Q: What does r2SCAN+U+rVV10 give for Tl2FeCl4 (P21) (remark: Some of its fitted couplings may be false, so none of these values can be relied on)?
A: The Θ$_{CW}$ is -4.2 K.

Task: estimate the DFT-r2SCAN result for Sr3Pd2Al9 (Immm).
Answer: mean Bader effective charge Q$_{B}$ of Sr 1.28 e, mean Bader effective charge Q$_{B}$ of Pd -2.13 e and mean Bader effective charge Q$_{B}$ of Al 0.05 e

Task: estimate the DFT-r2SCAN result for La$_{2}$Pd$_{4}$Al$_{3}$Sn (P$\bar{4}$m2, no. 115).
Answer: elastic shear modulus 23.1 GPa, elastic modulus 64.7 GPa, Poisson ratio 0.40, ρ 7.34 g/cm3, bulk modulus −V(∂P/∂V) 104 GPa and universal anisotropy index A^U 1.1

Q: What does r2SCAN+U give for FeTiMoO6 (P42nm)?
A: The principal EFG component V$_{zz}$ at the Fe site is 15.0 ×10²¹ V/m², the EFG asymmetry (Fe) is 0.50, the principal EFG component V$_{zz}$ at the Ti site is -0.79 ×10²¹ V/m², the EFG asymmetry (Ti) is 0.81, the absolute value of the nuclear quadrupole coupling constant of titanium is 4.73 MHz and the highest NQR transition frequency for Ti is 0.943 MHz.

Q: What does DFT-r2SCAN give for CaCu$_{3}$Sn$_{2}$ (C2/m, no. 12)?
A: The mean Bader effective charge Q$_{B}$ of Ca is 1.41 e, the mean Bader effective charge Q$_{B}$ of Cu is -0.26 e and the mean Bader effective charge Q$_{B}$ of Sn is -0.32 e.

Q: What does r2SCAN+U give for MnAsO$_{4}$ (P2$_{1}$/c, no. 14)?
A: The conduction-band effective mass at 19° from the c axis is 0.71 m_e, the electron effective mass along the b axis is 1.0 m_e and the m$_{e}$* (19° from a*) is 7.8 m_e.

Task: estimate the r2SCAN+rVV10 result for TlV$_{3}$O$_{6}$(SeO$_{3}$)$_{2}$ (P6$_{3}$, no. 173).
Answer: mean Bader effective charge Q$_{B}$ of Tl 0.89 e, mean Bader effective charge Q$_{B}$ of V 2.32 e, mean Bader effective charge Q$_{B}$ of Se 2.16 e and mean Bader effective charge Q$_{B}$ of O -1.02 e

Task: estimate the DFT-r2SCAN result for Fe$_{2}$Rh (P$\bar{3}$m1, no. 164).
Answer: NN Fe–Rh separation 2.52 Å and nearest-neighbour Fe–Fe distance 2.54 Å

Q: What does DFT-r2SCAN give for SrAu2Sn (P63/mmc)?
A: The cell volume per atom is 25.2 Å³ per atom.

Q: What does DFT-r2SCAN give for LaCoIr$_{2}$Al$_{4}$ (R$\bar{3}$m, no. 166)?
A: The number of electrons in occupied 5d states per Ir atom is 8.2, the occupied Ir 5d band centre relative to E$_{F}$ is -3.14 eV, the number of electrons in occupied 3p states per Al atom is 2.1 and the occupied Al 3p band centre relative to E$_{F}$ is -3.78 eV.

Task: estimate the DFT-r2SCAN result for Mn$_{2}$Co$_{4}$Zn$_{2}$C (I4/mmm, no. 139).
Answer: ρλ along the worst axis 17.4 ×10⁻¹⁶ Ω m² and spin polarisation of the current 45 %

Q: What does DFT-r2SCAN give for Ti$_{4}$Nb$_{2}$Mo (P$\bar{1}$, no. 2)?
A: The average QTAIM atomic volume of Ti is 14.0 Å3, the average QTAIM atomic volume of Nb is 20.9 Å3 and the average QTAIM atomic volume of Mo is 21.6 Å3.

Task: estimate the r2SCAN+rVV10 result for Na$_{2}$Ca$_{3}$PaTe$_{6}$ (C2/m, no. 12).
Answer: magnitude of the Pa spin magnetic moment with spin-orbit coupling 0.98 μ_B

Q: What does DFT-r2SCAN give for TiHg$_{2}$Cd (P4/mmm, no. 123)?
A: The electronic DOS at the Fermi energy is 0.53 per eV per atom.

Q: What does r2SCAN+rVV10 give for BaMnSiSe$_{4}$ (P2$_{1}$/m, no. 11)?
A: The Se 4p-band center vs. VBM (occupied states) is -2.67 eV.

Q: What does DFT-r2SCAN give for Sc$_{6}$Pd$_{5}$Al (Cmmm, no. 65)?
A: The real part ε$_{1}$ of the complex permittivity for 633 nm light is -4.0 and the imaginary relative permittivity (2nk) at 633 nm is 8.2.

Q: What does DFT-r2SCAN give for hcp Tm (P63/mmc)?
A: The real part ε$_{1}$ of the complex permittivity for 633 nm light is 2.4 and the imaginary relative permittivity (2nk) at 633 nm is 18.

Task: estimate the r2SCAN+U result for Mg$_{2}$NiWO$_{6}$ (R3, no. 146).
Answer: largest spin magnetic moment in an atom-centered sphere 1.69 μ_B

Task: estimate the DFT-r2SCAN result for Ti3W2MoB4 (Amm2).
Answer: nearest-neighbour B–B distance 1.84 Å, NN W–B separation 2.35 Å, NN Ti–B separation 2.36 Å and NN Mo–B separation 2.38 Å

Task: estimate the r2SCAN+rVV10 result for Ca$_{4}$O$_{3}$(OH)$_{2}$ (P$\bar{3}$m1, no. 164).
Answer: effective mass of electrons in the (001) plane 0.67 m_e and effective electron mass in the c direction 3.4 m_e

Task: estimate the DFT-r2SCAN result for SrAu$_{2}$Sb (Cmcm, no. 63).
Answer: principal EFG component V$_{zz}$ at the Sr site -3.50 ×10²¹ V/m², EFG asymmetry (Sr) 0.15, absolute value of the nuclear quadrupole coupling constant of strontium 25.8 MHz, highest NQR transition frequency for Sr 4.29 MHz, principal EFG component V$_{zz}$ at the Sb site 10.1 ×10²¹ V/m² and EFG asymmetry (Sb) 0.95

Q: What does DFT-r2SCAN give for Li$_{3}$AgHg (C2/c, no. 15)?
A: The ρλ along the worst axis is 15.3 ×10⁻¹⁶ Ω m².

Task: estimate the DFT-r2SCAN result for Zr$_{4}$CN$_{3}$ (Pm$\bar{3}$m, no. 221).
Answer: abs. cross section per particle volume (small sphere in water, 400–700 nm) 44 μm²/μm³ and abs. cross section per particle volume (small sphere in water, 700–1350 nm) 2.0 μm²/μm³

Task: estimate the r2SCAN+rVV10 shifted to the HSE06 gap result for RbMgAuS$_{2}$ (Cmme, no. 67).
Answer: index of refraction for a-polarized light (589 nm) 2.33, refractive index along the b axis at 589 nm 2.23 and refractive index at 589 nm for light polarized along c 2.34